Relaxed structures from a DFT study of Ba in place of Al at the 180° domain wall on (11-20) in wurtzite AlN

They can include metastable forms and reference structures, such as a clean host or a free molecule. Learned potentials proposed many of the starting structures, and made any amorphous part.

The defect with the wall at one place (Al119BaN120, charge -1), relaxed in r2SCAN+rVV10:
240
Lattice="9.9454 0 0 0 10.7515 0 -0.0003 2.6871 23.3518" pbc="T T T"
N 2.797 2.968 0.828
Al 4.711 2.979 0.832
N 7.766 2.972 0.835
Al 9.679 2.983 0.846
N 0.312 4.742 0.825
Al 2.226 4.73 0.825
N 5.281 4.742 0.822
Al 7.194 4.732 0.827
N 2.798 8.343 0.823
N 7.769 8.346 0.825
Al 4.711 8.355 0.826
Al 9.682 8.357 0.83
N 0.314 10.115 0.833
Al 2.227 10.105 0.829
N 5.282 10.117 0.825
Al 7.196 10.107 0.828
Al 4.697 0.273 2.347
Al 9.67 0.274 2.349
Al 2.211 2.06 2.349
N 2.808 5.653 2.348
Al 4.696 5.65 2.343
N 7.779 5.655 2.349
Al 9.669 5.652 2.341
Al 2.211 7.436 2.345
Al 7.183 7.438 2.345
N 2.808 0.276 2.353
N 7.78 0.278 2.352
N 0.322 2.057 2.361
N 5.293 2.057 2.355
Al 7.181 2.061 2.351
N 0.321 7.434 2.352
N 5.293 7.434 2.351
N 2.803 2.96 3.898
Al 4.699 2.961 3.9
N 7.775 2.96 3.899
Al 9.672 2.961 3.9
Al 2.213 4.75 3.892
N 0.317 4.751 3.885
N 5.29 4.75 3.891
Al 7.185 4.75 3.893
N 2.803 8.335 3.895
Al 4.699 8.337 3.897
N 7.775 8.336 3.895
Al 9.672 8.338 3.896
N 0.316 10.127 3.897
Al 2.213 10.125 3.898
N 5.289 10.126 3.897
Al 7.186 10.126 3.898
N 0.322 2.056 5.438
Al 2.21 2.059 5.449
N 5.294 2.056 5.442
N 2.811 5.654 5.433
Al 4.698 5.65 5.442
N 7.78 5.654 5.435
Al 9.67 5.651 5.432
N 0.321 7.434 5.438
Al 2.211 7.436 5.448
N 5.294 7.435 5.441
Al 7.183 7.438 5.446
N 2.808 11.027 5.442
Al 4.697 11.024 5.45
N 7.78 11.029 5.442
Al 9.67 11.026 5.447
Al 7.183 2.061 5.45
N 0.324 4.737 6.931
N 2.799 2.962 6.969
Al 4.712 2.976 6.97
N 7.768 2.972 6.967
Al 9.683 2.98 6.96
Al 2.236 4.726 6.955
N 5.279 4.739 6.958
Al 7.193 4.732 6.96
N 2.797 8.343 6.969
N 7.768 8.347 6.964
Al 4.711 8.355 6.969
Al 9.68 8.358 6.962
N 0.314 10.116 6.961
Al 2.226 10.104 6.968
N 5.282 10.118 6.97
Al 7.196 10.108 6.969
Al 0.417 5.676 8.549
Al 2.898 2.038 8.609
Al 7.871 2.045 8.607
N 9.785 2.043 8.575
N 4.813 2.051 8.598
N 2.329 5.658 8.581
Al 5.38 5.666 8.594
N 7.289 5.659 8.579
Al 2.9 7.418 8.609
N 4.811 7.43 8.596
Al 7.867 7.417 8.601
N 9.784 7.431 8.583
Al 0.409 11.035 8.599
N 2.326 11.026 8.599
Al 5.385 11.041 8.61
N 7.298 11.034 8.595
N 9.775 4.745 10.015
Al 0.415 2.962 10.1
N 2.308 2.962 10.123
Al 5.394 2.965 10.13
N 7.285 2.968 10.126
Al 2.899 4.748 10.119
N 4.784 4.746 10.102
Al 7.893 4.753 10.111
Al 0.421 8.322 10.123
N 2.31 8.33 10.132
Al 5.394 8.332 10.13
N 7.284 8.339 10.115
Al 2.913 10.114 10.127
N 4.799 10.115 10.124
Al 7.879 10.121 10.126
N 9.77 10.098 10.104
N 9.78 2.002 11.602
Al 0.385 5.605 11.595
Al 5.408 5.66 11.637
N 7.266 5.678 11.619
Al 0.429 11.011 11.638
Al 2.895 2.06 11.681
N 4.787 2.051 11.664
Al 7.89 2.054 11.676
N 2.309 5.629 11.694
Al 2.882 7.431 11.702
N 4.778 7.443 11.68
Al 7.883 7.442 11.679
N 9.788 7.435 11.687
N 2.323 11.013 11.672
Al 5.387 11.022 11.678
N 7.279 11.019 11.666
N 9.578 4.537 12.852
N 4.931 4.699 13.148
Al 0.38 2.907 13.154
Al 5.407 2.906 13.228
N 7.267 2.887 13.237
N 2.305 2.976 13.233
Al 3.061 4.72 13.19
Al 7.78 4.718 13.182
Al 0.383 8.422 13.238
Al 5.409 8.37 13.207
N 7.269 8.364 13.182
Al 2.893 10.134 13.243
N 4.787 10.149 13.232
Al 7.885 10.137 13.23
N 9.779 10.213 13.196
N 2.307 8.327 13.262
Al 2.878 2.077 14.799
N 4.776 2.061 14.799
Al 7.879 2.053 14.799
N 9.783 2.095 14.799
Ba 0.522 5.625 14.8
N 3.014 5.642 14.798
Al 5.235 5.644 14.799
N 7.294 5.641 14.799
Al 3.06 7.495 14.799
N 4.931 7.544 14.799
Al 7.783 7.5 14.799
N 9.585 7.861 14.799
Al 0.403 11.042 14.799
N 2.304 11.028 14.799
Al 5.385 11.02 14.799
N 7.289 11.005 14.799
N 2.307 8.327 16.335
Al 0.38 2.906 16.443
Al 5.407 2.906 16.369
N 7.267 2.886 16.361
N 2.305 2.976 16.365
Al 3.061 4.72 16.407
N 4.932 4.698 16.45
Al 7.779 4.717 16.415
Al 0.384 8.422 16.358
Al 5.409 8.37 16.39
N 7.269 8.364 16.416
Al 2.893 10.133 16.354
N 4.787 10.149 16.367
Al 7.885 10.136 16.367
N 9.779 10.213 16.402
N 9.577 4.536 16.746
N 2.309 5.63 17.901
Al 2.882 7.432 17.897
N 4.778 7.442 17.917
Al 7.882 7.442 17.921
N 9.787 7.434 17.91
N 2.322 11.013 17.925
Al 5.386 11.021 17.922
N 7.279 11.019 17.932
Al 2.894 12.812 17.919
N 4.786 12.802 17.933
Al 7.889 12.806 17.924
Al 0.385 5.604 18.003
Al 5.407 5.659 17.962
N 7.266 5.678 17.978
Al 0.428 11.01 17.962
N 9.779 12.752 17.996
Al 0.411 2.96 19.493
N 2.312 2.958 19.477
Al 5.39 2.963 19.463
N 7.289 2.963 19.474
Al 2.896 4.75 19.472
N 4.789 4.75 19.498
Al 7.891 4.753 19.481
Al 0.418 8.318 19.47
N 2.314 8.325 19.467
Al 5.391 8.329 19.463
N 7.289 8.333 19.485
Al 2.909 10.116 19.465
N 4.803 10.119 19.477
Al 7.876 10.121 19.468
N 9.775 10.101 19.497
N 9.782 4.75 19.583
Al 5.396 5.647 21.034
N 2.319 5.654 21.034
N 7.282 5.65 21.041
Al 2.913 7.435 21.018
N 4.801 7.433 21.022
Al 7.881 7.432 21.026
N 9.772 7.432 21.035
Al 0.422 11.019 21.029
N 2.314 11.023 21.018
Al 5.398 11.024 21.018
N 7.286 11.028 21.023
Al 2.91 12.809 21.019
N 4.801 12.808 21.021
Al 7.882 12.812 21.022
N 9.771 12.8 21.043
Al 0.432 5.654 21.079
Al 5.385 2.977 22.54
Al 2.903 4.726 22.546
N 2.327 8.344 22.547
Al 0.412 8.358 22.544
Al 5.385 8.356 22.538
Al 2.899 10.105 22.538
N 4.813 10.117 22.548
Al 7.871 10.107 22.541
Al 0.411 2.976 22.552
N 2.327 2.964 22.551
N 7.298 2.968 22.552
N 4.813 4.737 22.56
Al 7.873 4.729 22.552
N 9.788 4.736 22.589
N 7.298 8.346 22.553
N 9.785 10.116 22.558

The defect with the wall at one place (Al119BaN120, charge -1), relaxed in r2SCAN+rVV10:
240
Lattice="9.9454 0 0 0 10.7515 0 -0.0003 2.6871 23.3518" pbc="T T T"
N 2.802 2.971 0.801
Al 4.715 2.978 0.816
N 7.774 2.963 0.805
Al 9.691 2.972 0.805
N 0.315 4.732 0.781
Al 2.229 4.733 0.812
N 5.288 4.74 0.804
Al 7.202 4.727 0.815
N 2.811 8.347 0.785
N 7.771 8.346 0.787
Al 4.721 8.355 0.8
Al 9.683 8.364 0.755
N 0.316 10.119 0.789
Al 2.233 10.105 0.807
N 5.289 10.119 0.802
Al 7.2 10.106 0.815
N 0.325 7.433 2.221
N 2.816 0.276 2.321
Al 4.706 0.269 2.336
N 0.33 2.035 2.31
Al 2.221 2.058 2.332
N 5.301 2.052 2.33
Al 7.187 2.051 2.333
N 2.815 5.656 2.332
Al 4.706 5.653 2.336
N 7.792 5.65 2.329
Al 9.685 5.65 2.306
Al 2.208 7.441 2.317
N 5.316 7.434 2.308
Al 7.201 7.436 2.325
N 7.79 11.018 2.338
Al 9.679 11.01 2.329
Al 9.671 2.948 3.844
N 0.32 4.691 3.808
Al 4.692 8.348 3.843
Al 9.715 8.294 3.801
N 2.834 8.366 3.825
N 7.777 2.95 3.878
N 2.821 2.956 3.872
Al 4.713 2.959 3.884
Al 2.21 4.743 3.882
N 5.313 4.74 3.87
Al 7.205 4.748 3.887
N 7.792 8.317 3.9
N 0.312 10.123 3.892
Al 2.217 10.13 3.885
N 5.322 10.131 3.886
Al 7.218 10.119 3.908
N 0.522 7.225 5.058
N 0.321 2.15 5.402
Al 2.215 2.074 5.436
N 5.313 2.086 5.437
Al 7.207 2.071 5.449
N 2.833 5.576 5.443
Al 4.693 5.595 5.434
Al 9.72 5.595 5.36
N 7.795 5.665 5.438
Al 2.32 7.406 5.388
N 5.169 7.387 5.354
Al 7.04 7.409 5.395
N 2.831 11.052 5.388
Al 4.691 11.058 5.413
Al 9.716 11.111 5.444
N 7.793 11.015 5.468
N 2.811 2.942 7.005
Al 4.715 2.957 7.005
N 7.796 2.965 7.005
Al 9.697 2.979 7.005
Al 2.22 4.742 7.005
N 5.324 4.749 7.005
N 0.317 4.783 7.005
Al 7.222 4.765 7.005
N 2.806 8.329 7.005
Al 4.865 8.332 7.004
N 7.086 8.331 7.004
Ba 9.578 8.314 7.005
Al 2.317 10.189 7.005
N 5.168 10.233 7.005
Al 7.04 10.184 7.005
N 0.515 10.549 7.004
N 7.793 11.015 8.541
Al 2.215 2.073 8.573
N 5.313 2.086 8.572
Al 7.207 2.07 8.559
N 0.32 2.15 8.608
N 2.833 5.575 8.567
Al 4.693 5.594 8.575
Al 9.72 5.595 8.649
N 7.795 5.664 8.571
Al 2.321 7.405 8.621
Al 7.039 7.408 8.613
N 2.831 11.052 8.622
Al 4.691 11.058 8.596
Al 9.716 11.111 8.564
N 5.168 7.387 8.655
N 0.523 7.225 8.952
N 2.821 2.956 10.137
Al 4.713 2.958 10.128
N 7.778 2.95 10.13
Al 2.211 4.743 10.13
N 5.314 4.739 10.139
Al 7.206 4.749 10.124
N 7.791 8.318 10.107
N 0.312 10.122 10.116
Al 2.218 10.13 10.127
N 5.322 10.13 10.123
Al 7.218 10.12 10.103
Al 9.671 2.947 10.167
N 0.32 4.689 10.201
Al 4.693 8.348 10.168
Al 9.715 8.293 10.209
N 2.834 8.366 10.184
N 0.325 2.038 11.702
Al 2.224 2.058 11.674
N 5.297 2.056 11.683
Al 7.19 2.053 11.671
N 7.788 5.646 11.683
Al 9.688 5.649 11.698
N 2.811 5.651 11.68
Al 4.71 5.651 11.669
Al 2.208 7.442 11.687
N 5.311 7.439 11.703
Al 7.204 7.438 11.678
N 2.811 11.021 11.69
Al 4.709 11.018 11.668
N 7.786 11.014 11.673
Al 9.682 11.007 11.676
N 0.318 7.438 11.789
N 2.814 2.965 13.229
Al 4.702 2.961 13.224
N 7.786 2.96 13.224
Al 9.677 2.956 13.235
N 0.329 4.737 13.249
Al 2.218 4.749 13.227
N 5.299 4.745 13.227
Al 7.189 4.746 13.225
N 2.817 8.339 13.247
Al 4.704 8.335 13.24
N 7.781 8.343 13.24
N 0.328 10.12 13.241
Al 2.219 10.121 13.232
N 5.299 10.121 13.228
Al 7.187 10.124 13.224
Al 9.668 8.343 13.284
Al 2.229 2.044 14.746
Al 7.2 2.042 14.744
Al 4.715 5.665 14.745
Al 4.715 11.044 14.744
Al 9.688 11.047 14.75
N 0.314 2.053 14.764
N 5.287 2.054 14.754
N 2.801 5.656 14.758
N 7.773 5.653 14.757
Al 9.689 5.665 14.757
N 0.312 7.425 14.795
Al 2.227 7.418 14.758
N 5.287 7.426 14.766
Al 7.197 7.414 14.752
N 2.802 11.035 14.759
N 7.773 11.032 14.753
Al 0.418 2.981 16.388
N 2.332 2.97 16.383
Al 5.389 2.979 16.383
N 7.302 2.967 16.381
Al 2.904 4.731 16.386
N 4.818 4.741 16.383
Al 7.873 4.729 16.386
N 9.786 4.739 16.391
N 2.334 8.348 16.392
N 7.303 8.344 16.386
Al 0.421 8.358 16.404
Al 5.389 8.355 16.389
Al 2.906 10.108 16.385
N 4.819 10.118 16.38
Al 7.874 10.105 16.382
N 9.788 10.118 16.383
Al 2.917 2.062 17.903
Al 7.889 2.06 17.902
Al 0.43 5.65 17.906
Al 5.403 5.649 17.904
N 2.32 5.653 17.91
N 7.292 5.652 17.91
Al 2.919 7.436 17.909
N 4.807 7.433 17.913
Al 7.889 7.436 17.906
N 9.778 7.432 17.919
Al 0.431 11.027 17.899
N 2.32 11.03 17.907
Al 5.404 11.026 17.901
N 7.292 11.028 17.905
N 4.807 12.81 17.908
N 9.778 12.81 17.909
N 4.81 10.126 19.449
Al 7.887 10.125 19.45
N 9.783 10.126 19.443
Al 0.428 2.962 19.453
N 2.325 2.96 19.452
Al 5.401 2.961 19.454
N 7.297 2.959 19.453
Al 7.887 4.749 19.456
Al 2.914 4.75 19.456
N 4.811 4.75 19.455
N 9.783 4.75 19.454
Al 0.428 8.337 19.458
N 2.325 8.336 19.457
Al 5.401 8.336 19.457
N 7.297 8.335 19.456
Al 2.914 10.126 19.451
Al 0.43 5.65 21.005
Al 5.402 5.648 21.007
N 2.32 5.653 21
N 7.292 5.651 20.999
Al 2.917 7.437 21.008
N 4.806 7.432 21
Al 7.89 7.434 21.007
N 9.778 7.431 20.996
Al 0.43 11.026 20.99
N 2.32 11.03 20.992
Al 5.402 11.026 20.999
N 7.288 11.029 20.99
Al 2.917 12.813 21.004
N 4.806 12.81 20.999
Al 7.888 12.812 21.006
N 9.778 12.81 20.995
Al 0.42 2.982 22.519
N 2.332 2.971 22.521
Al 5.389 2.979 22.527
N 7.303 2.967 22.527
Al 2.904 4.732 22.526
N 4.818 4.742 22.528
Al 7.874 4.728 22.525
N 9.786 4.739 22.519
N 2.332 8.348 22.525
N 7.301 8.338 22.527
Al 0.417 8.356 22.518
Al 5.388 8.351 22.528
Al 2.907 10.108 22.518
N 4.821 10.114 22.516
Al 7.864 10.101 22.513
N 9.775 10.112 22.489

The defect with the wall at one place (Al119BaN120, charge -1), relaxed in r2SCAN+rVV10:
240
Lattice="9.9454 0 0 0 10.7515 0 -0.0003 2.6871 23.3518" pbc="T T T"
N 2.797 2.969 0.813
Al 4.71 2.98 0.82
N 7.768 2.97 0.813
Al 9.682 2.982 0.818
N 0.311 4.741 0.815
Al 2.225 4.73 0.821
N 5.282 4.741 0.815
Al 7.196 4.731 0.822
N 2.797 8.344 0.816
N 7.767 8.345 0.818
Al 4.71 8.355 0.823
Al 9.681 8.356 0.824
N 0.31 10.116 0.803
Al 2.224 10.106 0.816
N 5.281 10.117 0.809
Al 7.194 10.106 0.816
N 2.808 0.277 2.334
Al 4.697 0.273 2.332
N 7.779 0.278 2.332
Al 9.669 0.275 2.32
N 0.321 2.059 2.336
Al 2.211 2.061 2.337
N 5.293 2.058 2.341
Al 7.183 2.062 2.337
Al 4.697 5.648 2.341
Al 9.67 5.65 2.338
N 2.808 5.651 2.341
N 7.78 5.652 2.342
N 0.322 7.431 2.338
Al 2.211 7.435 2.34
N 5.293 7.432 2.342
Al 7.182 7.436 2.341
N 2.805 2.959 3.885
Al 4.701 2.96 3.894
N 7.775 2.961 3.883
Al 9.671 2.963 3.885
Al 2.212 4.749 3.89
N 5.291 4.75 3.887
N 0.316 4.751 3.881
Al 7.187 4.751 3.893
N 2.804 8.332 3.887
Al 4.701 8.333 3.894
N 7.776 8.334 3.886
Al 9.673 8.334 3.885
N 0.319 10.123 3.851
Al 2.214 10.123 3.883
N 5.291 10.123 3.873
Al 7.186 10.124 3.88
N 0.322 2.055 5.417
Al 2.21 2.054 5.436
N 5.295 2.058 5.438
Al 7.187 2.063 5.443
N 2.812 5.649 5.431
Al 4.701 5.645 5.446
Al 9.671 5.646 5.441
N 7.779 5.651 5.438
N 0.319 7.429 5.422
Al 2.207 7.433 5.443
N 5.297 7.429 5.435
Al 7.188 7.439 5.448
N 2.819 11.029 5.418
Al 4.702 11.024 5.426
N 7.781 11.03 5.412
Al 9.671 11.026 5.393
N 0.33 4.718 6.937
N 0.349 10.116 6.859
Al 2.242 10.104 6.948
N 5.274 10.112 6.935
Al 7.194 10.116 6.946
N 2.783 2.95 6.967
Al 4.693 2.966 6.973
N 7.784 2.97 6.954
Al 9.694 2.966 6.956
Al 2.238 4.718 6.954
N 5.275 4.726 6.964
Al 7.195 4.724 6.967
N 2.797 8.337 6.962
Al 4.71 8.349 6.965
N 7.77 8.356 6.961
Al 9.686 8.369 6.953
N 9.797 7.361 8.517
Al 0.363 11.002 8.504
N 7.264 11.076 8.542
Al 2.86 2.032 8.623
N 4.772 2.054 8.61
Al 7.88 2.053 8.603
N 9.802 2.054 8.603
Al 0.426 5.645 8.561
N 2.337 5.638 8.587
Al 5.377 5.661 8.601
N 7.285 5.654 8.587
Al 2.889 7.411 8.602
N 4.795 7.412 8.586
Al 7.888 7.409 8.595
N 2.308 11.007 8.611
Al 5.395 11.061 8.562
N 9.565 9.9 9.718
Al 0.386 8.283 10.04
N 4.925 10.068 10.043
Al 0.388 3.045 10.136
Al 5.411 2.994 10.102
N 7.266 2.994 10.08
Al 2.898 4.752 10.138
N 4.785 4.766 10.133
Al 7.889 4.76 10.125
N 9.776 4.829 10.096
Al 5.411 8.283 10.12
N 7.265 8.267 10.132
N 2.301 8.353 10.128
Al 3.061 10.092 10.077
Al 7.779 10.091 10.068
N 2.301 2.953 10.162
Al 3.059 2.117 11.697
Al 7.783 2.122 11.697
N 4.931 2.167 11.696
N 9.586 2.477 11.695
Al 5.386 5.644 11.697
N 7.29 5.63 11.695
Al 0.404 5.668 11.696
N 2.304 5.651 11.693
N 4.777 7.436 11.694
Al 7.88 7.43 11.695
Al 2.878 7.452 11.695
N 9.784 7.473 11.691
Ba 0.518 10.988 11.677
N 3.009 11.016 11.692
Al 5.231 11.018 11.695
N 7.294 11.014 11.691
N 2.307 2.951 13.231
Al 2.892 4.758 13.249
Al 0.383 3.044 13.254
Al 5.408 2.993 13.286
N 7.269 2.988 13.312
N 4.787 4.772 13.263
Al 7.885 4.761 13.263
N 9.779 4.836 13.297
Al 0.38 8.283 13.337
Al 5.406 8.282 13.264
N 7.267 8.263 13.257
N 2.304 8.351 13.26
Al 3.059 10.096 13.301
N 4.93 10.074 13.345
Al 7.78 10.094 13.308
N 9.579 9.915 13.636
Al 2.881 2.056 14.793
N 4.777 2.066 14.814
Al 7.882 2.066 14.816
N 9.787 2.059 14.807
N 2.321 5.638 14.82
Al 5.386 5.646 14.818
N 7.278 5.643 14.827
Al 2.894 7.436 14.813
N 4.786 7.426 14.829
Al 7.888 7.43 14.819
N 2.308 11.006 14.797
Al 0.428 5.635 14.856
N 9.778 7.377 14.89
Al 0.385 10.982 14.895
Al 5.406 11.035 14.857
N 7.265 11.053 14.872
Al 0.416 2.943 16.367
N 2.312 2.951 16.363
Al 5.39 2.953 16.36
N 7.287 2.958 16.38
Al 2.908 4.741 16.362
N 4.801 4.742 16.372
Al 7.875 4.745 16.365
N 9.773 4.726 16.391
Al 0.41 8.335 16.389
N 2.311 8.334 16.372
Al 5.388 8.338 16.36
N 7.287 8.339 16.369
Al 2.894 10.126 16.368
N 4.787 10.125 16.392
Al 7.89 10.13 16.377
N 9.78 10.125 16.475
Al 2.908 2.063 17.911
N 4.803 2.061 17.92
Al 0.417 5.64 17.922
N 2.317 5.644 17.916
Al 5.393 5.645 17.912
N 7.288 5.648 17.921
Al 2.905 7.437 17.912
N 4.803 7.436 17.919
Al 7.877 7.439 17.914
N 9.774 7.428 17.94
N 2.321 11.027 17.931
Al 5.391 11.02 17.926
N 7.284 11.022 17.937
Al 7.876 12.81 17.919
N 9.775 12.812 17.932
Al 0.426 11.027 17.969
Al 0.421 2.962 19.465
N 2.318 2.96 19.466
Al 5.395 2.96 19.46
N 7.29 2.96 19.471
Al 2.908 4.75 19.46
Al 7.88 4.75 19.462
N 9.776 4.749 19.476
N 4.804 4.75 19.467
Al 0.42 8.333 19.473
N 2.318 8.334 19.469
Al 5.394 8.333 19.461
N 7.29 8.334 19.471
Al 2.911 10.124 19.468
N 4.804 10.123 19.479
Al 7.88 10.124 19.472
N 9.776 10.122 19.505
Al 0.425 5.649 21.018
Al 5.398 5.649 21.014
N 2.315 5.651 21.012
N 7.286 5.651 21.013
Al 2.912 7.435 21.015
N 4.801 7.432 21.014
Al 7.884 7.435 21.017
N 9.773 7.431 21.022
Al 0.426 11.026 21.035
N 2.316 11.028 21.019
Al 5.398 11.025 21.021
N 7.286 11.028 21.022
Al 2.912 12.812 21.013
N 4.801 12.809 21.011
Al 7.884 12.811 21.016
N 9.774 12.809 21.015
Al 0.413 2.981 22.53
N 2.328 2.969 22.537
Al 5.384 2.98 22.53
N 7.298 2.969 22.538
Al 2.9 4.73 22.532
N 4.813 4.742 22.54
Al 7.87 4.73 22.533
N 9.784 4.741 22.541
N 2.326 8.343 22.541
N 7.298 8.343 22.542
Al 0.412 8.355 22.538
Al 5.384 8.354 22.534
Al 2.9 10.104 22.537
N 4.813 10.115 22.544
Al 7.871 10.104 22.539
N 9.784 10.114 22.552

The defect with the wall at one place (Al119BaN120, charge -1), relaxed in r2SCAN+rVV10:
240
Lattice="9.9454 0 0 0 10.7515 0 -0.0003 2.6871 23.3518" pbc="T T T"
N 2.791 2.968 0.813
Al 4.705 2.982 0.818
N 7.763 2.97 0.81
Al 9.677 2.982 0.819
N 0.306 4.742 0.815
Al 2.22 4.73 0.822
N 5.277 4.743 0.813
Al 7.191 4.731 0.819
N 2.791 8.344 0.816
N 7.763 8.345 0.815
Al 4.705 8.356 0.82
Al 9.677 8.357 0.825
N 0.306 10.117 0.805
Al 2.219 10.105 0.817
N 5.276 10.118 0.805
Al 7.189 10.106 0.812
N 2.8 0.278 2.336
Al 4.688 0.276 2.327
N 7.773 0.279 2.327
Al 9.662 0.276 2.322
N 0.314 2.06 2.338
Al 2.203 2.061 2.338
N 5.286 2.059 2.338
Al 7.175 2.062 2.332
N 2.801 5.652 2.342
Al 4.69 5.65 2.337
N 7.773 5.653 2.338
Al 9.663 5.651 2.337
N 0.315 7.432 2.34
Al 2.204 7.436 2.34
N 5.287 7.433 2.339
Al 7.176 7.436 2.337
N 2.794 2.96 3.887
Al 4.691 2.961 3.889
N 7.766 2.963 3.877
Al 9.663 2.963 3.889
N 0.309 4.751 3.88
Al 2.205 4.751 3.894
N 5.281 4.751 3.884
Al 7.178 4.752 3.889
N 2.796 8.334 3.887
Al 4.692 8.335 3.889
N 7.768 8.337 3.881
Al 9.666 8.335 3.89
N 0.311 10.123 3.855
Al 2.205 10.125 3.887
N 5.28 10.125 3.867
Al 7.176 10.126 3.873
N 0.305 2.061 5.425
Al 2.199 2.06 5.439
N 5.277 2.064 5.431
Al 7.176 2.064 5.428
N 2.794 5.645 5.439
Al 4.691 5.649 5.436
Al 9.666 5.646 5.433
N 7.769 5.65 5.428
N 0.305 7.438 5.43
Al 2.2 7.439 5.441
N 5.286 7.435 5.427
Al 7.184 7.44 5.437
N 2.794 11.025 5.426
Al 4.684 11.026 5.412
N 7.768 11.027 5.402
Al 9.666 11.024 5.394
N 0.322 10.135 6.909
N 5.279 10.115 6.93
Al 7.157 10.125 6.949
N 2.781 2.948 6.994
Al 9.665 2.944 6.995
Al 4.67 2.964 6.986
N 7.775 2.972 6.96
N 0.315 4.722 6.962
Al 2.2 4.738 6.995
N 5.282 4.742 6.975
Al 7.174 4.748 6.982
N 2.806 8.341 6.977
Al 4.691 8.335 6.981
N 7.774 8.344 6.982
Al 9.67 8.353 7.001
Al 2.209 10.129 6.997
N 0.359 7.374 8.447
Al 9.573 11.013 8.413
N 0.289 2.028 8.539
Al 2.217 2.012 8.542
N 5.251 2.09 8.511
Al 7.164 2.083 8.491
N 2.798 5.637 8.515
N 7.766 5.65 8.495
Al 4.703 5.657 8.51
Al 9.679 5.665 8.467
Al 2.245 7.408 8.505
N 5.269 7.415 8.494
Al 7.19 7.406 8.508
N 2.841 11.013 8.524
Al 4.781 11.052 8.47
N 7.654 11.075 8.45
N 9.56 9.855 9.777
N 4.992 10.078 10.048
Al 5.408 3.031 10.139
N 7.284 3.01 10.101
N 9.813 4.838 10.112
Al 0.372 8.273 10.083
Al 3.099 10.052 10.124
Al 7.741 10.069 10.088
N 2.318 2.948 10.177
Al 0.379 3.066 10.151
Al 2.883 4.732 10.167
Al 7.898 4.748 10.158
N 4.796 4.773 10.16
Al 5.403 8.291 10.159
N 7.268 8.256 10.165
N 2.325 8.354 10.15
Ba 0.536 11.002 11.643
Al 3.07 2.106 11.69
Al 7.794 2.121 11.69
N 4.935 2.164 11.698
N 9.591 2.48 11.698
N 2.309 5.649 11.703
Al 5.398 5.648 11.7
N 7.296 5.632 11.702
Al 0.418 5.662 11.704
Al 2.886 7.444 11.698
N 4.777 7.433 11.705
Al 7.894 7.425 11.7
N 9.79 7.456 11.707
N 3.025 11.005 11.699
Al 5.262 11.024 11.697
N 7.295 11.022 11.694
N 2.318 2.945 13.23
Al 0.394 3.039 13.257
Al 5.416 2.993 13.29
N 7.275 2.985 13.31
Al 2.902 4.751 13.255
N 4.796 4.772 13.267
Al 7.894 4.756 13.268
N 9.788 4.83 13.302
Al 0.391 8.286 13.34
N 2.314 8.346 13.265
Al 5.417 8.284 13.273
N 7.278 8.264 13.261
Al 3.067 10.091 13.308
N 4.94 10.074 13.346
Al 7.796 10.095 13.306
N 9.598 9.923 13.618
Al 2.89 2.053 14.794
N 4.786 2.064 14.815
Al 7.89 2.064 14.815
N 9.794 2.057 14.808
N 2.328 5.635 14.823
Al 5.394 5.644 14.821
N 7.286 5.642 14.829
Al 2.901 7.433 14.817
N 4.794 7.424 14.833
Al 7.896 7.429 14.822
N 2.317 11.004 14.8
Al 0.434 5.634 14.858
N 9.786 7.379 14.891
Al 0.394 10.981 14.888
Al 5.416 11.033 14.858
N 7.276 11.051 14.871
Al 0.422 2.942 16.368
N 2.318 2.949 16.363
Al 5.396 2.952 16.361
N 7.293 2.957 16.379
Al 2.913 4.739 16.365
N 4.807 4.741 16.375
Al 7.88 4.744 16.367
N 9.779 4.725 16.393
Al 0.417 8.335 16.39
N 2.317 8.333 16.374
Al 5.395 8.337 16.363
N 7.293 8.338 16.371
Al 2.901 10.125 16.37
N 4.794 10.124 16.393
Al 7.896 10.129 16.378
N 9.787 10.124 16.471
Al 2.911 2.061 17.912
Al 0.421 5.64 17.923
N 2.32 5.643 17.918
Al 5.396 5.644 17.913
N 7.292 5.647 17.921
Al 2.909 7.436 17.914
N 4.806 7.435 17.92
Al 7.881 7.438 17.916
N 9.777 7.428 17.941
N 2.324 11.026 17.931
Al 5.395 11.019 17.927
N 7.288 11.021 17.937
N 4.806 12.811 17.92
Al 7.88 12.809 17.918
N 9.778 12.811 17.932
Al 0.429 11.026 17.967
Al 0.422 2.961 19.466
N 2.32 2.959 19.466
Al 5.396 2.959 19.459
N 7.292 2.959 19.471
Al 2.91 4.749 19.461
N 4.806 4.749 19.468
Al 7.881 4.749 19.462
N 9.778 4.748 19.477
Al 0.422 8.333 19.473
N 2.32 8.333 19.47
Al 5.396 8.333 19.462
N 7.291 8.333 19.471
Al 2.912 10.123 19.468
N 4.806 10.122 19.479
Al 7.882 10.124 19.472
N 9.778 10.121 19.504
Al 0.424 5.649 21.019
Al 5.397 5.649 21.014
N 2.314 5.651 21.012
N 7.286 5.651 21.013
Al 2.911 7.434 21.017
N 4.8 7.432 21.014
Al 7.883 7.434 21.017
N 9.772 7.431 21.022
Al 0.426 11.025 21.035
N 2.315 11.027 21.019
Al 5.397 11.025 21.02
N 7.285 11.028 21.021
Al 2.912 12.811 21.013
N 4.8 12.809 21.01
Al 7.884 12.811 21.015
N 9.774 12.809 21.016
Al 0.411 2.981 22.531
N 2.325 2.968 22.538
Al 5.381 2.981 22.528
N 7.295 2.969 22.536
Al 2.896 4.73 22.533
N 4.809 4.742 22.539
Al 7.869 4.73 22.532
N 9.783 4.741 22.542
N 2.324 8.342 22.542
N 7.295 8.344 22.54
Al 0.41 8.355 22.538
Al 5.381 8.355 22.533
Al 2.897 10.104 22.537
N 4.809 10.116 22.543
Al 7.869 10.104 22.538
N 9.783 10.115 22.552
